Calculated properties

R-type 2L-BN in a sliding-induced stacking transition from Ab Bc to Ab Ca, vertical pressure Pz = 1 GPa, site labels in bottom-up order, uppercase anions by rev-vdW-DF2 (remark: not checked against measurements) → critical shear stress for interlayer sliding 344 MPa
gallium(III) arsenide (GaAs) (F4̄3m, #216), Ni interstitial at the Ga-core 90° Shockley partial dislocation, Burgers vector 1/6⟨112⟩, line along ⟨110⟩, glide plane (111), core structure: glide set, with the double-period reconstruction, one defect per 16.0 Å of line by HSE06 on r2SCAN geometries (remark: not checked against measurements) → stable q (core site, EF − EV = Eg/2) 1 e, most stable charge state in the bulk with the Fermi level at mid-gap 0.00 e, Fermi level above the bulk VBM at which the defect in the bulk changes between charge states +1 and 0 0.60 eV
reaction Ru(acac)2(CO)₂* → Ru(CH₃C(O)CHC(CH₂)O)(acac)(CO)₂* + H* on Ru(0001) predosed with 15.7 Zn per nm², 1.59 nm² cell, acac: acetylacetonate by RPBE//rev-vdW-DF2 (remark: the reactant is unbound in this method, so this means little) → transition-state energy relative to the adsorbed reactant 2.88 eV
gas-phase dissociative electron attachment e⁻ + InCl₂(hmds) → InCl₂⁻ + hmds, hmds: bis(trimethylsilyl)amido by PBE0-D3(BJ)//ωB97X-D3(BJ) (remark: not checked against measurements) → thermodynamic threshold (T = 0 K) -0.03 eV
GaSb (F-43m) with Se on 6.25% of the Sb sites (1.1×10²¹ cm⁻³), periodic array of neutral dopants, at the undoped r2SCAN+rVV10 lattice by r2SCAN (remark: rough, as the carriers share unlike valleys) → mean Δa/a0 (free cell) -0.008 %, linear lattice strain per unit dopant concentration -0.07 Å³
clean rutile-type GeO₂(110), etch step SF4(g) → F (on 1 Ge) + SF3 (on 1 O) (SF4 breaking its S-F bond), in-plane cell area of 1.07 nm² by HSE06-D3(BJ)//r2SCAN+rVV10 (remark: sensitive to the slab's thickness) → calculated HOMO–LUMO gap of the thin slab before the step, including surface states 3.49 eV, HOMO level of the slab before the etch step (E_vac = 0) -9.18 eV, E_LUMO − E_vac of the slab before reaction -5.68 eV, calculated HOMO–LUMO gap of the thin slab with the reaction products adsorbed, including surface states 3.55 eV
regular Si atom (as a self-trapping site) near the interface of La-doped HfO2/SiO2 on Si(001), 1.6 Å into the amorphous SiO2 from interface 2, the first interface of SiO2 with HfO2, at a site bonded to 4 O by TASK (remark: one site in one model; shallow levels aren't counted) → defect charge stable across the Si bandgap 0.00 e
fluorinated α-Al2O3(0001), with 10.2 F per nm², reaction Al* + 3 F* + Hdmae(g) → Al vacancy + AlF2(dmae)(g) + HF(g) (dmae = 2-dimethylaminoethoxide) at a top Al atom (originally bonded to 3 F and 3 O), in a rebuilt form of the surface, 1.37 nm² cell by RPBE//r2SCAN+rVV10 (remark: r2SCAN+rVV10 missed its lab check on which materials etch; the surface has many rebuilt forms, and lower ones may exist) → total reaction energy per atom removed 2.26 eV